crystal & symmetry & system & functional & remark & transverse speed of sound in a polycrystal [km/s] & elastic Debye temperature [K] \\
\hline
BaAg$_2$SiS$_3$Se & P2$_1$ & - & MACE-MPA-0 (machine-learned potential) & - & 1.734 & 198.7 \\
MnPt3 & P63/mmc & - & r2SCAN meta-GGA & - & 2.041 & 276.6 \\
AuAgF$_6$ & P3 & - & SevenNet-l3i5+D3(BJ) (machine-learned potential) & doubtful: it relaxed to a cell whose proportions differ from the given one's by over 8% & 1.331 & 178.5 \\
MoCoSi & P4/nmm & - & r2SCAN meta-GGA & - & 4.068 & 580.9 \\
Ru$_4$Co$_5$ & I4/mmm & - & r2SCAN meta-GGA & - & 3.305 & 474.5 \\
Ti$_2$Ir$_2$Co$_2$ZnAl & P$\bar{4}$m2 & - & GGA-PBEsol & - & 2.443 & 348.1 \\
VPdPt & Fddd & - & PET-OMat-S (machine-learned potential) & - & 2.582 & 352.1 \\
MgZn3Se2Te2 & Pmm2 & - & GGA-PBEsol & - & 2.047 & 229.9 \\
Cd$_2$Al & Immm & - & WC & - & 1.526 & 190.8 \\
ScMn2Ga4 & I4/mmm & - & GGA-PBEsol & - & 3.070 & 417.6 \\
Fe$_2$Mn & C2/m & - & GGA-PBEsol & - & 4.261 & 643.8 \\
BeCu$_2$ZrS$_4$ & P1 & - & PET-MAD-S 1.6 (machine-learned potential) & - & 2.925 & 374.5 \\
Cd3SbBr3 & Pm & - & r2SCAN meta-GGA & - & 1.110 & 111.3 \\
TaW$_7$ & Cmmm & - & GGA-PBEsol & - & 2.796 & 369.6 \\
Pd$_2$NiIn & P4/mmm & keeping the Pd$_2$AuIn lattice & HSE06 hybrid DFT & - & 2.023 & 263.9 \\
Sc$_4$CSeS$_2$ & P$\bar{1}$ & - & PET-OMAD-S (machine-learned potential) & - & 4.164 & 538.7 \\